{"compound": "BaSc₂Sb₂", "space_group": "I4/mmm", "method": "r2SCAN+rVV10", "nearest-neighbour bond length d(Sc–Sb) [Å]": 2.91, "nearest-neighbour bond length d(Ba–Sb) [Å]": 3.76}
{"compound": "Ag₆Au", "space_group": "R3̄m", "method": "DFT-r2SCAN", "shortest Ag–Ag bond length [Å]": 2.82, "nearest-neighbour bond length d(Ag–Au) [Å]": 2.83}
{"compound": "Sc2Ni3Ge5", "space_group": "Cmc21", "method": "DFT-r2SCAN", "nearest-neighbour bond length d(Ni–Ge) [Å]": 2.30, "nearest-neighbour bond length d(Sc–Ni) [Å]": 2.57, "nearest-neighbour bond length d(Sc–Ge) [Å]": 2.78}
{"compound": "Li₂InAlF₆", "space_group": "Imm2", "method": "DFT-r2SCAN", "nearest-neighbour bond length d(Al–F) [Å]": 1.81, "nearest-neighbour bond length d(Li–F) [Å]": 1.82, "nearest-neighbour bond length d(In–F) [Å]": 2.73}
{"compound": "MnPt₈", "space_group": "Immm", "method": "DFT-r2SCAN", "shortest Pt–Pt bond length [Å]": 2.72, "nearest-neighbour bond length d(Mn–Pt) [Å]": 2.73}
{"compound": "BiPd₂Se₃", "space_group": "P3̄m1", "method": "DFT-r2SCAN", "nearest-neighbour bond length d(Pd–Se) [Å]": 2.50, "nearest-neighbour bond length d(Bi–Pd) [Å]": 2.93}
{"compound": "Sr₂MgAu₃As₄", "space_group": "P4̄m2", "method": "DFT-r2SCAN", "nearest-neighbour bond length d(Au–As) [Å]": 2.55, "nearest-neighbour bond length d(Mg–As) [Å]": 2.72, "nearest-neighbour bond length d(Sr–Au) [Å]": 3.39}
{"compound": "W2MoMn5B2", "space_group": "P4/mbm", "method": "DFT-r2SCAN", "nearest-neighbour bond length d(Mn–B) [Å]": 2.12, "nearest-neighbour bond length d(Mo–Mn) [Å]": 2.50, "nearest-neighbour bond length d(W–B) [Å]": 2.52}
{"compound": "HfTiMoCu", "space_group": "F-43m", "method": "DFT-r2SCAN", "nearest-neighbour bond length d(Hf–Cu) [Å]": 2.76, "nearest-neighbour bond length d(Hf–Mo) [Å]": 2.76, "nearest-neighbour bond length d(Ti–Mo) [Å]": 2.76}
{"compound": "SrMoON₂", "space_group": "Pmc2₁", "method": "DFT-r2SCAN", "nearest-neighbour bond length d(Mo–N) [Å]": 1.75, "nearest-neighbour bond length d(Mo–O) [Å]": 1.90, "nearest-neighbour bond length d(Sr–N) [Å]": 2.58}
{"compound": "Sr₄In₃Sn", "space_group": "Pmm2", "method": "DFT-r2SCAN", "shortest In–In bond length [Å]": 2.99, "nearest-neighbour bond length d(In–Sn) [Å]": 3.00, "nearest-neighbour bond length d(Sr–In) [Å]": 3.48, "nearest-neighbour bond length d(Sr–Sn) [Å]": 3.48}
{"compound": "RaGdF₅", "space_group": "C2/c", "method": "DFT-r2SCAN", "nearest-neighbour bond length d(Gd–F) [Å]": 2.28, "nearest-neighbour bond length d(Ra–F) [Å]": 2.76}
{"compound": "Tl2Cu2GeTe4", "space_group": "Fmm2", "method": "r2SCAN+rVV10", "nearest-neighbour bond length d(Cu–Te) [Å]": 2.56, "nearest-neighbour bond length d(Ge–Te) [Å]": 2.62, "nearest-neighbour bond length d(Tl–Cu) [Å]": 3.45}
{"compound": "Na₃Sc₃RhO₈", "space_group": "R3̄m", "method": "DFT-r2SCAN", "nearest-neighbour bond length d(Rh–O) [Å]": 2.03, "nearest-neighbour bond length d(Sc–O) [Å]": 2.10, "nearest-neighbour bond length d(Na–O) [Å]": 2.41}
{"compound": "cobalt(III) bromide", "space_group": "C2/m", "method": "r2SCAN+U+rVV10", "nearest-neighbour bond length d(Co–Br) [Å]": 2.51}
{"compound": "Gd₄B₂N₅", "space_group": "C2/m", "method": "DFT-r2SCAN", "nearest-neighbour bond length d(B–N) [Å]": 1.46, "nearest-neighbour bond length d(Gd–N) [Å]": 2.32}